DFT results

YCu2Ga (Fm-3m) by LDA -> modulus of rigidity 22 GPa, Young's modulus (Y) 61 GPa
Ga2SiTe (I-42d), carriers: holes by PBEsol, with the gap widened to HSE06's -> optical dielectric constant ε_∞ with the gap opened to match HSE06 12.1, static relative permittivity ε_r with the bandgap opened to match HSE06 14.1